DFT results

PBEsol on HSE06 geometries run on monoclinic hafnium oxide, Br_O defect, charge +2, spin 1/2, on the O site with 3 Hf at a mean 2.08 Å, about C1 symmetry, nucleus: Br with 2 O at 2.34 to 2.55 Å and 4 Hf at 2.52 to 3.00 Å, part of the defect, 2.34 Å from the atom with the most spin (remark: this charge is never the stable one; the isotropic part lacks core polarization) finished: isotropic ⁷⁹Br hyperfine coupling a = 102 MHz, anisotropic ⁷⁹Br hyperfine constant b (A∥ = a + 2b) = 301 MHz